According to BEEF-vdW, the Mn-In-Ga-Al compound Mn3InGaAl (space group Pm) has a net spin moment of 1.38 μ_B/atom.
At the LDA level, a film, in (100) orientation, of Fe-Pt-Ni compound Fe2Pt2Ni5 (about 12 Å thick (on the ordered crystal's own axes), with Pd for the outermost Ni) shows a net spin moment of 0.97 μ_B/atom.
At the HSE06 level, the (100) surface of V2MnPd8 (space group C2/m) (13.2 Å film) shows a net spin moment of 0.88 μ_B/atom.
At the HISS level, the (11-20) surface plane of Pt-Ni-Cu compound PtNi2Cu3 (space group P3m1) (5.2 Å film) shows a net spin moment of 0.32 μ_B/atom.
At the r2SCAN level, the (010) surface plane of Pt-Ni compound PtNi3 (space group C2/m) (3.9 Å film) shows a net spin moment of 0.79 μ_B/atom.
According to rVV10, an ultrathin sheet of nickel vanadium fluoride (NiV2F12) (space group P-1) (2 layers) has a net spin moment of 0.13 μ_B/atom.
According to PBEsol, the (11-20) surface plane of U-Hg compound UHg2 (space group P6/mmm) (5.1 Å film) has a net spin moment of 1.20 μ_B/atom.
At the r2SCAN level, FeNb2O6 (ferrous niobate) (space group C2/m) shows a net spin moment of 0.44 μ_B/atom.